First-principles data

ZrCuSn2 [P4/nmm] by r²SCAN => Cu quadrupolar coupling magnitude 0.993 MHz, maximum copper nuclear quadrupole resonance (NQR) frequency 0.497 MHz